According to r2SCAN meta-GGA, Sc2ZrNiAu2Al3 in Amm2 has a states at the Fermi level of 0.56 per eV per atom.

According to r2SCAN meta-GGA, tetragonal Ni<sub>6</sub>SiAs in P4/mmm has a states at the Fermi level of 0.47 per eV per atom.

According to r²SCAN+rVV10, rhombohedral GaHf<sub>4</sub>Se<sub>8</sub> in R-3m has a states at the Fermi level of 0.31 per eV per atom.

According to r2SCAN meta-GGA, tetragonal BaIn<sub>3</sub>Al in I4mm has a states at the Fermi level of 0.20 per eV per atom.

According to r2SCAN meta-GGA, orthorhombic MgNi<sub>2</sub>Ge in Cmcm has a states at the Fermi level of 0.32 per eV per atom.

At the r²SCAN+rVV10 level, orthorhombic La<sub>3</sub>SnO in Cmmm shows a states at the Fermi level of 0.71 per eV per atom.

At the r2SCAN meta-GGA level, trigonal YMgAlGe<sub>2</sub> in P3m1 shows a states at the Fermi level of 0.13 per eV per atom.

At the r2SCAN meta-GGA level, La2Fe in Pnma shows a states at the Fermi level of 0.83 per eV per atom.

According to r2SCAN meta-GGA, Ag3Zn in P4/mmm has a states at the Fermi level of 0.27 per eV per atom.

At the r2SCAN meta-GGA level, Ba3Au2Zn4 in C2/m shows a states at the Fermi level of 0.60 per eV per atom.

At the r2SCAN meta-GGA level, tetragonal SrPd<sub>2</sub>SbAs in P4/nmm shows a states at the Fermi level of 0.44 per eV per atom.

At the r²SCAN+rVV10 level, tetragonal SrLaSe<sub>2</sub> in P4/mmm shows a states at the Fermi level of 0.36 per eV per atom.